First-principles data

| Compound | System | Method | Remark | Quadrupole coupling C_Q of ¹¹⁵In [MHz] | Field-gradient asymmetry η |
|---|---|---|---|---|---|
| low-density a-InGaZnO4 (ρ = 5.53 g/cm³) | In atom (with a share of the trapped electrons; neighbours O at 2.07, 2.10, 2.13 and 2.15 Å; nearest metal In at 3.05 Å; 4.56 Å from the defect) at interstitial H (charge -1; as a hydroxyl; nearest metals Ga at 2.4 Å, Ga at 2.5 Å, Zn at 2.5 Å, Zn at 2.7 Å and In at 2.9 Å) | LAK on r2SCAN geometries | such values missed their lab check, which had only other elements; a learned potential made the glass; metals trap two of the electrons, and in HSE06 such forms are almost never as stable as charge +1; includes a lasting rearrangement of the glass; the sign means little, as η is near 1 | -112 | 0.88 |